Computed values

A C atom (in C9H24N3Zr; bonded to 3 H and N; one of 3 alike) of the adsorbed product of the step O-H* + Zr(NEtMe)4 → O-Zr(NEtMe)3* + HNEtMe on hydroxylated α-Al2O3(0001), with 15.3 bridging OH per nm² (coverage 0.73 per nm²) was studied in r²SCAN on r²SCAN+rVV10 geometries (remark: the product may have lower forms), where its Q_Bader of C (ground state) equals 0.37 e, its Bader charge of C with the core hole (hole charge included) equals -0.76 e, its gain in QTAIM electron population of the adsorbate due to the core hole (exaggerates the charge transfer) equals 0.11 and its spread of the C 1s initial-state shifts across like atoms (highest minus lowest) equals 0.28 eV. Silicon-site magnesium adjacent to interstitial oxygen (Mg_Si–Oᵢ) in 4H-SiC (4H polytype, charge -2, on the Si site with 4 C at 1.88 to 1.89 Å and the C site with 4 Si at 1.88 to 1.90 Å, atom: C with 1 O at 1.42 Å, 2 Si at 1.76 Å and 1 Mg at 2.18 Å, 1.4 Å from the defect) was studied in DFT (r2SCAN), where its QTAIM atomic charge of C in the ground state equals -1.46 e and its change in C Bader charge relative to the perfect crystal equals 1.27 e. Within r²SCAN on r²SCAN+rVV10 geometries, a C atom (bonded to 2 H, C and S) of intact adsorbed EtSH on bare Pd(111) (coverage 0.95 per nm²) is found to have a Q_Bader of C (ground state) of -0.09 e, a Bader charge of C with the core hole (hole charge included) of -1.08 e and a gain in QTAIM electron population of the adsorbate due to the core hole (exaggerates the charge transfer) of 0.63. A C atom (bonded to H, 2 C and Zr; one of 5 alike) of intact adsorbed ZrCp(NMe2)3 on bare Al(111) (coverage 0.91 per nm²) was studied in r²SCAN on r²SCAN+rVV10 geometries (remark: partly dissociated, with a bond stretched by over 18%), where its Q_Bader of C (ground state) equals -0.16 e, its Bader charge of C with the core hole (hole charge included) equals -1.31 e, its gain in QTAIM electron population of the adsorbate due to the core hole (exaggerates the charge transfer) equals 0.79 and its spread of the C 1s initial-state shifts across like atoms (highest minus lowest) equals 0.10 eV. A C atom (bonded to 3 H and Si; one of 3 alike) of intact adsorbed SiMe4 on bare monoclinic HfO2(001) (coverage 0.95 per nm²) was studied in r²SCAN on r²SCAN+rVV10 geometries (remark: the surface is metastable, as it has a lower form), where its Q_Bader of C (ground state) equals -0.70 e, its Bader charge of C with the core hole (hole charge included) equals -1.36 e, its gain in QTAIM electron population of the adsorbate due to the core hole (exaggerates the charge transfer) equals 0.07 and its spread of the C 1s initial-state shifts across like atoms (highest minus lowest) equals 0.16 eV. A C atom (bonded to 3 H and C; 1.9 Å above the adsorbate-free surface's top heavy atom) of intact adsorbed Si(OEt)4 on bare β-Si3N4(0001) (coverage 0.67 per nm²) was studied in r²SCAN on r²SCAN+rVV10 geometries (remark: the surface is metastable, as it has a lower form; partly dissociated, with a bond stretched by over 18%), where its Q_Bader of C (ground state) equals -0.06 e, its Bader charge of C with the core hole (hole charge included) equals -1.15 e and its gain in QTAIM electron population of the adsorbate due to the core hole (exaggerates the charge transfer) equals 0.18. A C atom (in C5H12AlO; bonded to 3 H and C, and to Ta of the surface) of reacted AlMe2(OiPr) (split into C5H12AlO (on Ta) and H (on Ta)) on bare Ta(110) surface (at a coverage of 0.81/nm²) was studied in r²SCAN on r²SCAN+rVV10 geometries (remark: other products may be lower), where its Q_Bader of C (ground state) equals -0.14 e, its Bader charge of C with the core hole (hole charge included) equals -1.17 e and its gain in QTAIM electron population of the adsorbate due to the core hole (exaggerates the charge transfer) equals 0.55. A C atom (in C5H5FeO3; bonded to H, 2 C and Fe; one of 3 alike) of the adsorbed product of the step O-Fe(C5H5)* + O3 → O-Fe(C5H5O3)* (earlier: FeCp2 binds at O-H and loses Cp as CpH) on (101) surface of α-cristobalite SiO₂ with a single-silanol density of 4.9 nm⁻² (at a coverage of 0.61/nm²) was studied in r²SCAN on r²SCAN+rVV10 geometries (remark: the product may have lower forms; less sure, as electrons probably drifted into a level that the hole pulls down), where its Bader charge of C with the core hole (hole charge included) equals -1.18 e and its gain in QTAIM electron population of the adsorbate due to the core hole (exaggerates the charge transfer) equals 0.17. Within r²SCAN on r²SCAN+rVV10 geometries, a C atom (in C6H18HfN3; bonded to 3 H and N; one of 6 alike) of the adsorbed product of the step Hf(NMe2)4 → Hf(NMe2)3* + NMe2* on W(110)-(2×1) with 0.5 ML of O in threefold hollow sites (at a coverage of 0.88/nm²) (remark: the product may have lower forms) is found to have a Q_Bader of C (ground state) of 0.30 e, a Bader charge of C with the core hole (hole charge included) of -0.80 e, a gain in QTAIM electron population of the adsorbate due to the core hole (exaggerates the charge transfer) of 0.45 and a spread of the C 1s initial-state shifts across like atoms (highest minus lowest) of 0.41 eV. Within r²SCAN on r²SCAN+rVV10 geometries, a C atom (bonded to 3 H and C) of intact adsorbed acetic acid on bare zinc-blende ZnS(110) (at a coverage of 0.82/nm²) is found to have a Q_Bader of C (ground state) of -0.03 e, a Bader charge of C with the core hole (hole charge included) of -1.14 e and a gain in QTAIM electron population of the adsorbate due to the core hole (exaggerates the charge transfer) of 0.12. Within r²SCAN on r²SCAN+rVV10 geometries, a C atom (in C9H17HfN2; bonded to 3 H and N; one of 4 alike) of reacted HfCp(NMe2)3 (split into C9H17HfN2 (on Ge) and C2H6N (on Si)) on pristine Si₀.₅Ge₀.₅(100) with buckled dimers in a p(2×2) arrangement (at a coverage of 0.82/nm²) (remark: one random arrangement of the alloy; other products may be lower) is found to have a Q_Bader of C (ground state) of 0.35 e, a Bader charge of C with the core hole (hole charge included) of -0.73 e, a gain in QTAIM electron population of the adsorbate due to the core hole (exaggerates the charge transfer) of 0.22 and a spread of the C 1s initial-state shifts across like atoms (highest minus lowest) of 0.25 eV. Within r²SCAN on r²SCAN+rVV10 geometries, a C atom (bonded to N and 2 C; C-N 1.37 Å, C-C 1.40 to 1.41 Å) of intact adsorbed benzotriazole on OH-terminated m-ZrO₂(-111) (4.5 bridging OH nm⁻²) (at a coverage of 0.75/nm²) (remark: at best metastable, as a reacted form is lower; a bond of the surface opens) is found to have a Q_Bader of C (ground state) of 0.38 e, a Bader charge of C with the core hole (hole charge included) of -0.82 e and a gain in QTAIM electron population of the adsorbate due to the core hole (exaggerates the charge transfer) of 0.11. A C atom (in C2H6N; bonded to 3 H and N; one of 2 alike) of reacted Sn(NMe2)4 (split into C6H18N3Sn (on Ta) and C2H6N (on Ta)) on clean cubic TaN(100) in a distorted geometry (at a coverage of 0.65/nm²) was studied in r²SCAN on r²SCAN+rVV10 geometries (remark: the thin slab distorts; the surface is metastable, as it has a lower form; other products may be lower), where its Q_Bader of C (ground state) equals 0.37 e, its Bader charge of C with the core hole (hole charge included) equals -0.75 e, its gain in QTAIM electron population of the adsorbate due to the core hole (exaggerates the charge transfer) equals 0.48 and its spread of the C 1s initial-state shifts across like atoms (highest minus lowest) equals 0.13 eV. Within r²SCAN on r²SCAN+rVV10 geometries, a C atom (bonded to H, 2 C and Hf; one of 5 alike) of intact adsorbed HfCp(NMe2)3 on hydroxylated anatase TiO2(001), with 4.7 terminal OH per nm² (coverage 0.78 per nm²) (remark: the real surface's full reconstruction is left out; at best metastable, as a reacted form is lower) is found to have a Q_Bader of C (ground state) of -0.16 e, a Bader charge of C with the core hole (hole charge included) of -1.28 e, a gain in QTAIM electron population of the adsorbate due to the core hole (exaggerates the charge transfer) of 0.10 and a spread of the C 1s initial-state shifts across like atoms (highest minus lowest) of 0.17 eV. A C atom (in C2H5; bonded to 3 H and C) of reacted ZnEt2 (split into C2H5Zn (on Ru) and C2H5 (on Ru)) on (2×2)-O/Ru(0001) (0.25 ML, hcp hollow) (at a coverage of 0.57/nm²) was studied in r²SCAN on r²SCAN+rVV10 geometries (remark: other products may be lower), where its Q_Bader of C (ground state) equals 0.00 e, its Bader charge of C with the core hole (hole charge included) equals -1.10 e and its gain in QTAIM electron population of the adsorbate due to the core hole (exaggerates the charge transfer) equals 0.52. Within r²SCAN on r²SCAN+rVV10 geometries, a C atom (bonded to 3 H and C; one of 3 alike) of intact adsorbed tBuOH on clean Si-Co-Si trilayer-terminated CoSi₂(111) (at a coverage of 0.91/nm²) is found to have a Q_Bader of C (ground state) of 0.01 e and a spread of the C 1s initial-state shifts across like atoms (highest minus lowest) of 0.30 eV. Within r²SCAN on r²SCAN+rVV10 geometries, a C atom (in a molecule with no bond to the surface; bonded to 2 H, C and Ga; one of 3 alike) of intact adsorbed GaEt3 on bare Rh(111) surface (at a coverage of 1.01/nm²) (remark: at best metastable, as a reacted form is lower) is found to have a Q_Bader of C (ground state) of -0.44 e and a spread of the C 1s initial-state shifts across like atoms (highest minus lowest) of 0.19 eV. A C atom (bonded to H and 2 C; one of 3 alike) of intact adsorbed pyridine on bare bixbyite In2O3(111) (coverage 0.56 per nm²) was studied in r²SCAN on r²SCAN+rVV10 geometries, where its Q_Bader of C (ground state) equals 0.08 e, its Bader charge of C with the core hole (hole charge included) equals -1.26 e, its gain in QTAIM electron population of the adsorbate due to the core hole (exaggerates the charge transfer) equals 0.22 and its spread of the C 1s initial-state shifts across like atoms (highest minus lowest) equals 0.35 eV. A C atom (in C2H5; bonded to 3 H and C) of reacted ZnEt2 (split into C2H5Zn (on Cu and O) and C2H5O (with O from the slab, with no bond to the surface)) on Cu₂O(111) (clean surface) (at a coverage of 0.81/nm²) was studied in r²SCAN on r²SCAN+rVV10 geometries (remark: another termination may be more stable; the surface is metastable, as it has a lower form; includes a rearrangement of the slab; other products may be lower), where its Q_Bader of C (ground state) equals 0.01 e, its Bader charge of C with the core hole (hole charge included) equals -1.10 e and its gain in QTAIM electron population of the adsorbate due to the core hole (exaggerates the charge transfer) equals 0.21. A C atom (in C5H7O2; bonded to H and 2 C) of reacted acetylacetone (enol) (split into C5H7O2 (on Zn) and H (on O)) on hydroxylated wurtzite ZnO(10-10) bearing terminal OH, bridging OH and H₂O at 3.0, 3.0 and 3.0 per nm² respectively (at a coverage of 0.75/nm²) was studied in r²SCAN on r²SCAN+rVV10 geometries (remark: other products may be lower), where its Q_Bader of C (ground state) equals -0.02 e, its Bader charge of C with the core hole (hole charge included) equals -1.27 e and its gain in QTAIM electron population of the adsorbate due to the core hole (exaggerates the charge transfer) equals 0.14. Within DFT (r2SCAN), interstitial carbon (Cᵢ) diffusion in tetragonal Ru₂Al₃ (No. 139) (at the highest-energy transition state for diffusion along [001], C coordinated by 2 Ru and 2 Al) is found to have a net Bader charge of carbon of -1.66 e and a carbon atomic volume V from Bader partitioning of 11.6 Å^3. Within r²SCAN on r²SCAN+rVV10 geometries, a C atom (bonded to H, 2 C and Sc; one of 10 alike) of intact adsorbed ScCp3 on bare Cu(111) (coverage 1.14 per nm²) (remark: partly dissociated, with a bond stretched by over 18%) is found to have a Q_Bader of C (ground state) of -0.25 e and a spread of the C 1s initial-state shifts across like atoms (highest minus lowest) of 0.16 eV. Within r²SCAN on r²SCAN+rVV10 geometries, a C atom (bonded to 3 H and C; C-C 1.57 Å) of intact adsorbed ZnEt2 on AlN(0001) with 3/4 ML of F (1 ML = one per top-layer Al atom) (at a coverage of 1.00/nm²) (remark: the slab has an unscreened polarization field; at best metastable, as a reacted form is lower; a bond of the surface opens) is found to have a Q_Bader of C (ground state) of -0.04 e, a Bader charge of C with the core hole (hole charge included) of -1.08 e and a gain in QTAIM electron population of the adsorbate due to the core hole (exaggerates the charge transfer) of 0.16.